First-principles data

B2 Ga2 In1 P5 (space group R3m, #160) by WC (remark: doubtful: it includes the strain energy of another functional's geometry) => formation energy -0.06 eV atom⁻¹
Al2 Hf1 Mg1 O6 (space group R3, #146) by DFT (PBEsol) => formation energy -3.11 eV atom⁻¹
Au4 Br1 I3 S4 (space group P1, #1) by optB86b-vdW (remark: doubtful: it includes the strain energy of another functional's geometry) => formation energy -0.22 eV atom⁻¹
Bi1 Br1 Zn1 (space group Cmcm, #63) by rVV10 => formation energy -0.46 eV atom⁻¹
Sr2Ca2Ru4Si3Ge (space group I4mm) by PET-OMAD-S (machine-learned potential) => formation energy -0.61 eV atom⁻¹
NaInGeO4 (space group I-4) by DFT (PBEsol) => formation energy -1.67 eV atom⁻¹
Co1 Fe1 Ni4 Ta2 (space group Cmmm, #65) by r2SCAN+rVV10 => formation energy -0.20 eV atom⁻¹
C2 Ge2 Sn1 Ti3 (space group Pmm2, #25) by hybrid DFT (HSE06) => formation energy 0.16 eV atom⁻¹
Ba1 O6 Sr1 Zr2 (space group R3, #146) by DFT-LDA (remark: doubtful: it includes the strain energy of another functional's geometry) => formation energy -3.56 eV atom⁻¹
Be1 Mg1 Te4 Zn2 (space group P-42m, #111) by TM => formation energy -0.43 eV atom⁻¹
Ta1 Ti1 W6 (space group Amm2, #38) by DFT (r2SCAN) => formation energy -0.06 eV atom⁻¹
Ca1 Cu1 La1 Rh1 (space group Amm2, #38) by DFT (r2SCAN) => formation energy -0.43 eV atom⁻¹
B2 Ba1 Ca1 O6 Sr1 (space group Cm, #8) by DFT (PBEsol) => formation energy -2.93 eV atom⁻¹
Al3 In1 P4 (space group Cm, #8) by DFT (PBEsol) => formation energy -0.48 eV atom⁻¹
O6 Pb1 Sn1 Ti2 (space group P4mm, #99) by hybrid DFT (HSE06) => formation energy -2.36 eV atom⁻¹
Rh3 Si1 Zr2 (space group R-3m, #166) by DFT (r2SCAN) => formation energy -0.94 eV atom⁻¹
HgCdSn2Se4 (space group C2/m) by DFT (r2SCAN) => formation energy -0.40 eV atom⁻¹
Ag4 Se4 Ti1 (space group I-42m, #121) by DFT-LDA (remark: doubtful: it includes the strain energy of another functional's geometry) => formation energy -0.35 eV atom⁻¹
Al1 V1 W1 (space group I4mm, #107) by RPA@r2SCAN => formation energy -0.11 eV atom⁻¹
Al8 Ge1 (space group I4/mmm, #139) by DFT (PBEsol) => formation energy 0.02 eV atom⁻¹
Cs1 Ni2 O4 Rb3 (space group Amm2, #38) by DFT (PBEsol) => formation energy -1.12 eV atom⁻¹
Ge1 Mg4 O3 S2 (space group Cm, #8) by DFT (r2SCAN) => formation energy -1.86 eV atom⁻¹
Sr2Ca2Mg2Sb2AsP (space group Cm) by r2SCAN+D3(BJ) => formation energy -1.19 eV atom⁻¹
Sb1 Sc2 Se1 (space group P-6m2, #187) by rSCAN => formation energy -1.46 eV atom⁻¹
Ba1 O1 Se1 Zn1 (space group P6_3mc, #186) by DFT (r2SCAN) => formation energy -1.97 eV atom⁻¹
Ga3 P2 Sb1 (space group Cm, #8) by DFT (r2SCAN) => formation energy -0.36 eV atom⁻¹
Ba1 Cu1 Ni1 (space group P-6m2, #187) by RPA@r2SCAN => formation energy 0.05 eV atom⁻¹
ZrWMoN2 (space group Cc) by hybrid DFT (HSE06) (remark: doubtful: it includes the strain energy of another functional's geometry) => formation energy -0.66 eV atom⁻¹
Pd6In3Ti2Ga (space group Cmmm) by r2SCAN+SOC => formation energy -0.61 eV atom⁻¹
La6Cu3Ni (space group Amm2) by MACE-MPA-0 (machine-learned potential) => formation energy -0.13 eV atom⁻¹
Ba1 Cu1 Li1 Si1 (space group R3m, #160) by MS-B86bl => formation energy -0.24 eV atom⁻¹
As2 Ba1 Sb2 Sr3 Zn2 (space group Pm, #6) by DFT-LDA => formation energy -0.88 eV atom⁻¹